Simulation summary

isolated slab with 6 metal-atom layers built from bulk P42/nmc ZrO2 in the (101) orientation, indexed on a 3.6 × 3.6 × 5.2 Å cell, bare, doped with 1 Al for Zr and 1 interstitial H per 45 Å² cell, dopants in the outermost cation layer by r2SCAN on r2SCAN+rVV10 geometries (remark: not checked against measurements) -> E_sol (from α-Al2O3 and H2O, releasing m-ZrO2) -0.330 eV per Al, vacuum-level offset of the doped film minus that of the undoped film (dopant-side face relative to the opposite face) -0.45 eV
a free-standing (001) film of 6 cation layers cut from polar orthorhombic (Pca21) HfO2, polar axis c, 1×2 cell, with 2 × (OH⁻ added on the positive face and H⁺ added on the negative face), doped with 1 Al for Hf and 1 interstitial H per 52 Å² cell, dopants in the outermost cation layer at the polarization's positive face by r2SCAN on r2SCAN+rVV10 geometries (remark: not checked against measurements) -> E_sol (from α-Al2O3 and H2O, releasing m-HfO2) -0.944 eV per Al